Simulation summary

r²SCAN gives LaCoZn2Ga [P4/mmm] a net magnetization of 0.18 μ_B/atom.
r²SCAN gives TaVMn4 [F-43m] a net magnetization of 0.00 μ_B/atom.
r²SCAN predicts that Sc4AuIn3 [#123] has a net magnetization of 0.00 μ_B/atom.
r²SCAN+U gives Ba2MgFe2B2P4O18 [#2] a net magnetization of 0.00 μ_B/atom.
r²SCAN predicts that GdCuW2O8 [#2] has a net magnetization of 0.58 μ_B/atom.
r²SCAN predicts that TaVMn2 [#51] has a net magnetization of 0.12 μ_B/atom.
r²SCAN predicts that MnSc3Se6 [R-3] has a net magnetization of 0.40 μ_B/atom.
r²SCAN predicts that TiAuSn [P63mc] has a net magnetization of 0.00 μ_B/atom.
r²SCAN+U gives Li6NiF8 [#225] a net magnetization of 0.00 μ_B/atom.
r²SCAN+rVV10 predicts that Y2In3PuTe6 [#12] has a net magnetization of 0.00 μ_B/atom.
r²SCAN gives NiPt4 [#87] a net magnetization of 0.50 μ_B/atom.
r²SCAN predicts that Y3ZnGa3 [#12] has a net magnetization of 0.09 μ_B/atom.
r²SCAN+U gives Tl2CdVF6 [#225] a net magnetization of 0.30 μ_B/atom.
r²SCAN gives Np2PH2Te [#164] a net magnetization of 0.00 μ_B/atom.
r²SCAN predicts that YZr2Ga2 [#127] has a net magnetization of 0.24 μ_B/atom.
r²SCAN gives NbNi14Ge [P4/mmm] a net magnetization of 0.00 μ_B/atom.
r²SCAN+rVV10 predicts that Cs2LiYbAt6 [#225] has a net magnetization of 0.00 μ_B/atom.
r²SCAN predicts that Eu(ClO4)3 [#176] has a net magnetization of 0.38 μ_B/atom.
r²SCAN+U predicts that Ni2Mn3Ti(PO4)6 [#1] has a net magnetization of 0.19 μ_B/atom.
r²SCAN predicts that MnRhAs6 [C2/m] has a net magnetization of 0.00 μ_B/atom.
r²SCAN+U predicts that BaCo2SbF8 [#2] has a net magnetization of 0.42 μ_B/atom.
r²SCAN predicts that Ti4Pt3Cu4 [Immm] has a net magnetization of 0.00 μ_B/atom.
r²SCAN gives CrFeRh2 [#47] a net magnetization of 0.00 μ_B/atom.
r²SCAN gives La8Ni2Ru [#12] a net magnetization of 0.09 μ_B/atom.
r²SCAN predicts that Eu3Rh8B6 [#69] has a net magnetization of 1.19 μ_B/atom.
r²SCAN predicts that Fe2IrSi [#71] has a net magnetization of 1.38 μ_B/atom.
r²SCAN gives La2AgSn [#123] a net magnetization of 0.12 μ_B/atom.
r²SCAN gives Sc2Ni4GaGe3 [#115] a net magnetization of 0.08 μ_B/atom.
r²SCAN gives CeYZn2As2O2 [#99] a net magnetization of 0.12 μ_B/atom.
r²SCAN+rVV10 predicts that C12H8CuN8NiO4 [#15] has a net magnetization of 0.09 μ_B/atom.
r²SCAN+rVV10 gives Cs2PuBr5Cl [#107] a net magnetization of 0.00 μ_B/atom.
r²SCAN predicts that NbNi12Ga3 [#123] has a net magnetization of 0.11 μ_B/atom.